DFT results

## cubic Mg2Sn3Se8 [P4332, #212]
r²SCAN+rVV10 results
formation energy from the elements: -0.64 eV atom⁻¹

## triclinic GdGe39SbTe8Se31 [P1, #1]
r2SCAN meta-GGA results
formation energy from the elements: -0.17 eV atom⁻¹

## orthorhombic LiTiSiO4 [C2221, #20], spin polarization neglected
HSE06 hybrid DFT results
formation energy from the elements: -2.79 eV atom⁻¹

## rhombohedral Hf2TeS3 [R-3m, #166]
r²SCAN+rVV10 results
formation energy from the elements: -1.57 eV atom⁻¹

## tetragonal Li2MgBr4 [I4/mmm, #139]
r²SCAN+rVV10 results
formation energy from the elements: -1.69 eV atom⁻¹

## MgCu4Sn-type NdMgNi4
r2SCAN meta-GGA results
formation energy from the elements: -0.27 eV atom⁻¹

## monoclinic KSrBi(BO3)2 [P21/m, #11]
r²SCAN+rVV10 results
formation energy from the elements: -2.44 eV atom⁻¹

## NaSr5GeSe5 [P-42m]
r2SCAN meta-GGA results
formation energy from the elements: -1.98 eV atom⁻¹

## LiIn2AsTeSe [Imm2]
r²SCAN+rVV10 results
formation energy from the elements: -0.70 eV atom⁻¹

## cubic HoNi4Sn [F-43m, #216]
r2SCAN meta-GGA results
formation energy from the elements: -0.37 eV atom⁻¹

## rhombohedral RbBa2La18Cu32Au6 [R-3m, #166]
r2SCAN meta-GGA results
formation energy from the elements: -0.30 eV atom⁻¹

## trigonal Ba2GaNbO6 [P-3m1, #164]
r2SCAN meta-GGA results
formation energy from the elements: -2.93 eV atom⁻¹

## monoclinic LiCuMgSnS4 [Pc, #7]
HSE06 hybrid DFT results
formation energy from the elements: -0.95 eV atom⁻¹

## monoclinic AcTaO4 [P21/c, #14]
HSE06 hybrid DFT results
formation energy from the elements: -3.35 eV atom⁻¹

## La2WO6 [I41/acd]
r2SCAN meta-GGA results
formation energy from the elements: -3.26 eV atom⁻¹
experiment: La2WO6 (phase not stated): formation enthalpy = -2807 kJ/mol

## trigonal V7N9 [P-31m, #162]
r2SCAN meta-GGA results
formation energy from the elements: -1.02 eV atom⁻¹

## orthorhombic NbGa2 [Pnma, #62]
r2SCAN meta-GGA results
formation energy from the elements: -0.38 eV atom⁻¹

## Hf3PbB4 [P-6m2]
r2SCAN meta-GGA results
formation energy from the elements: -0.82 eV atom⁻¹

## monoclinic Cs6Tl2ScTe4F23 [P2/m, #10]
r²SCAN+rVV10 results
formation energy from the elements: -2.64 eV atom⁻¹

## hexagonal MnNb3O6 [P6322, #182]
r2SCAN meta-GGA results
formation energy from the elements: -2.50 eV atom⁻¹

## InSnI3 [R-3]
HSE06+D3 results
formation energy from the elements: -0.44 eV atom⁻¹

## K2MgAu9 [Pmna]
r2SCAN meta-GGA results
formation energy from the elements: -0.31 eV atom⁻¹

## tetragonal Cd3ZnTe4 [I-42m, #121]
HSE06+D3 results
formation energy from the elements: -0.48 eV atom⁻¹

## monoclinic InSeF [C2/m, #12]
r²SCAN+rVV10 results
formation energy from the elements: -1.60 eV atom⁻¹

## Na8Mg9Al6SiP16 [P1]
r2SCAN meta-GGA results
formation energy from the elements: -0.77 eV atom⁻¹

## tetragonal Cu2MgSnTe4 [I-4, #82]
r2SCAN meta-GGA results
formation energy from the elements: -0.38 eV atom⁻¹

## K2C3O3N3H [Cmcm]
r2SCAN meta-GGA results
formation energy from the elements: -1.02 eV atom⁻¹

## orthorhombic Li2ZnGaAlS5 [C222, #21]
r²SCAN+rVV10 results
formation energy from the elements: -1.25 eV atom⁻¹

## triclinic Zr3GeO7 [P-1, #2]
r²SCANh results
formation energy from the elements: -3.27 eV atom⁻¹

## monoclinic CrPaO5 [P21/c, #14]
r2SCAN meta-GGA results
formation energy from the elements: -2.90 eV atom⁻¹

## cubic Ra(NO3)2 [Pa-3, #205]
r²SCAN+rVV10 results
formation energy from the elements: -1.21 eV atom⁻¹

## rhombohedral Gd4V3O4Se5 [R-3m, #166]
r2SCAN meta-GGA results
formation energy from the elements: -2.46 eV atom⁻¹